Computed values

1. CsRbNaScF6 (space group F-43m, cubic): revPBE mixing energy relative to Rb2NaScF6 and Cs2NaScF6 in the Fm-3m structure 2.611 meV per atom